Simulation summary

tetragonal MnPt5Si (#123)
functional: r2SCAN meta-GGA
spectral width of the hyperbolic regime: 0.00 eV